CoTeSe in P2_13 / r²SCAN / mean Co Bader volume: 12.0 Å3 / mean Te Bader volume: 24.2 Å3 / mean Se Bader volume: 21.7 Å3
TlAlF4 in I4/mcm / r²SCAN / mean Tl Bader volume: 26.4 Å3 / mean Al Bader volume: 3.0 Å3 / mean F Bader volume: 13.2 Å3
Zn2NiWO6 in P2_1/c / r²SCAN+U / mean Zn Bader volume: 9.1 Å3 / mean Ni Bader volume: 8.8 Å3 / mean W Bader volume: 8.4 Å3 / mean O Bader volume: 11.2 Å3
TiTaW14 in Cmmm / r²SCAN / mean Ti Bader volume: 9.4 Å3 / mean Ta Bader volume: 14.2 Å3 / mean W Bader volume: 16.6 Å3
C9H13NO3 in P21 / r²SCAN+rVV10 / mean C Bader volume: 9.6 Å3 / mean H Bader volume: 5.2 Å3 / mean O Bader volume: 15.4 Å3 / mean N Bader volume: 10.7 Å3
TlCu2SnF8 in P-1 / r²SCAN+U / mean Tl Bader volume: 27.7 Å3 / mean Cu Bader volume: 11.8 Å3 / mean Sn Bader volume: 9.4 Å3 / mean F Bader volume: 15.1 Å3
Pt6InGe in P4/mmm / r²SCAN / mean Pt Bader volume: 16.8 Å3 / mean In Bader volume: 12.8 Å3 / mean Ge Bader volume: 11.9 Å3
Pd4Cu3Au in Pmma / r²SCAN / mean Pd Bader volume: 15.5 Å3 / mean Cu Bader volume: 11.3 Å3 / mean Au Bader volume: 16.9 Å3
Ag5MgS4 in Immm / r²SCAN / mean Ag Bader volume: 19.2 Å3 / mean Mg Bader volume: 5.8 Å3 / mean S Bader volume: 22.9 Å3
Fe14RuIr in Cmmm / r²SCAN / mean Fe Bader volume: 11.5 Å3 / mean Ru Bader volume: 15.8 Å3 / mean Ir Bader volume: 18.2 Å3
CaPbMnBr6 in P-31c / r²SCAN+U+rVV10 / mean Ca Bader volume: 13.6 Å3 / mean Pb Bader volume: 25.6 Å3 / mean Mn Bader volume: 12.3 Å3 / mean Br Bader volume: 38.4 Å3
ZrNiPd in C2/m / r²SCAN / mean Zr Bader volume: 13.1 Å3 / mean Ni Bader volume: 14.8 Å3 / mean Pd Bader volume: 19.3 Å3
Er2Re3Si5 in P4/mnc / r²SCAN / mean Er Bader volume: 14.9 Å3 / mean Re Bader volume: 19.4 Å3 / mean Si Bader volume: 15.0 Å3
K7N12Cl in R-3 / r²SCAN / mean K Bader volume: 20.9 Å3 / mean N Bader volume: 19.8 Å3 / mean Cl Bader volume: 36.2 Å3
AgCuCdSiSe4 in I-4 / r²SCAN / mean Ag Bader volume: 23.0 Å3 / mean Cu Bader volume: 15.4 Å3 / mean Cd Bader volume: 22.0 Å3 / mean Si Bader volume: 9.3 Å3 / mean Se Bader volume: 30.5 Å3
Zr4Co2In3Sn2 in P2/m / r²SCAN / mean Zr Bader volume: 15.9 Å3 / mean Co Bader volume: 16.8 Å3 / mean In Bader volume: 24.9 Å3 / mean Sn Bader volume: 26.2 Å3